When BaThTe4 (space group C2/m) is calculated with PBEsol, the mean density of states in a window of roughly ±0.4 eV centred on E$_F$ is 0.174 states/eV per atom, the Voigt–Reuss–Hill shear modulus is 21.27 GPa, the Hill-averaged Young's modulus is 53.85 GPa, the ν$_H$ is 0.266, the longitudinal acoustic velocity (polycrystalline average) is 3.056 km/s and the transverse acoustic velocity v$_T$ in polycrystalline form is 1.726 km/s.

We ran PBE on the (100) surface of RuNi (space group C2/m) (8.3 Å film) and found that its vacuum work function is 4.87 eV.